Simulation summary

Q: What does HSEsol give for Cu2Ga2Se3S (C2)?
A: The average electron effective mass is 0.13 m₀.